formula	symmetry	theory	states at the Fermi level [per eV per atom]
HfNb₃C₂As₂	#156	r2SCAN	0.24
AgZn2	Cmcm	r2SCAN	0.23
Zr₁₁Ni₄Zn₉	#65	r2SCAN	0.62
Fe₂Pd₆Ag	#12	r2SCAN	0.55
Ti₈AlBi₂	#12	r2SCAN	0.52
Y₂Pt₃AuGa₄	#115	r2SCAN	0.48
La2Pt4CuP3	P-4m2	r2SCAN	0.43
Ti₅Mo₃	#25	r2SCAN	1.42
Cr₅SiB₂	#140	r2SCAN	0.34
Ca5RhPd2	Pbam	r2SCAN	0.48
Ta2Nb2Rh	I4/mmm	r2SCAN	0.61
Y2RhPtSi4	Amm2	r2SCAN	0.32